Q: What does r²SCAN+rVV10 give for the band of the bend of CH bonded to two C and two Mo (mixed with the bend of CH bonded to two C and Mo; C-C stretch of CH bonded to two C and two Mo; the 6th highest in wavenumber of 7 such; 2 modes per cell) at the reacting site after the step RuCp2 → Ru(C5H5)* + C5H5* on Mo(110) (clean) (1.1 nm² cell) (remark: such values missed their lab check in r2SCAN+rVV10; the product may have lower forms)?
A: The harmonic vibrational frequency of the band's lowest mode is 870 cm⁻¹ and the harmonic wave number of the uppermost mode in the band is 875 cm⁻¹.

Q: What does PW6B95-D3(BJ)//ωB97X-D3(BJ) give for the gas-phase ligand exchange TiH(N(CH3)2)2Cl + SiH4 → TiH2(N(CH3)2)2 + SiH3Cl (remark: not checked against measurements)?
A: The ΔH<sub>rxn</sub> at 298 K is 133.4 kJ/mol.

Task: estimate the PBEsol on HSE06 geometries result for the (Cd<sub>Ga</sub>–Si<sub>Ga</sub>) defect complex in wurtzite gallium(III) nitride (P6<sub>3</sub>mc, #186) (charge +1, spin 1/2, about C1 symmetry, nucleus: Ga with 4 N at 1.93 to 1.97 Å, 5.16 Å from the atom with the most spin).
Answer: ⁶⁹Ga quadrupole coupling constant 3.65 MHz and net spin within the atom's Voronoi cell 0.003 electrons

Q: What does LAK on r²SCAN geometries give for an O atom (bonded to 2 In and 1 Ga; 2.74 Å from the defect) at interstitial H (charge -1; as a hydroxyl; nearest metals In at 2.5 Å, In at 2.5 Å, Ga at 2.5 Å, Ga at 2.6 Å and In at 2.6 Å) in non-crystalline In-Ga oxide of metal composition In:Ga = 1:2 (remark: such values missed their lab check; a learned potential made the glass; metals trap two of the electrons, and in HSE06 such forms are almost never as stable as charge +1)?
A: The ¹⁷O C_Q is 5.37 MHz.

Task: estimate the ωB97X-D3(BJ) result for gaseous WH3Br2.
Answer: total dipole moment 0.26 D

Q: What does r²SCAN+rVV10 on rescaled r²SCAN geometries give for I trapped at a vacancy of Ti in TiC (Fm-3m) (I next to 6 C) (remark: not checked against measurements; the small cell strains the interstitial, raising its energy; the lone vacancy reconstructs, with host C displaced off the lattice sites)?
A: The binding energy of interstitial iodine to the vacancy excluding ZPE (positive for attraction) is 6.26 eV and the I–vacancy binding energy (relative to interstitial I, positive for attraction, with r2SCAN ZPE correction) is 6.28 eV.

Q: What does rev-vdW-DF2 give for AlH(CH3)2 adsorbed on Al-terminated Al3Ta(110) precovered with 17.2 F per nm² (1.4 nm² cell) (remark: the surface itself rearranges; an adsorbed state may be short-lived; it may split as it lands; the layer has a lower arrangement that the search missed; may include a further rebuilding of the surface; the layer is metastable)?
A: The net Bader charge of the adsorbate is 0.05 e, the ΔΦ (after minus before adsorption) is 0.44 eV and the highest adsorbate normal-mode frequency (harmonic approximation) is 2994 cm⁻¹.

Task: estimate the optB86b-vdW on r²SCAN geometries result for a Fe<sub>B</sub> center in titanium diboride (TiB<sub>2</sub>) (P6/mmm, #191).
Answer: local magnetic moment on Fe 0 Bohr magnetons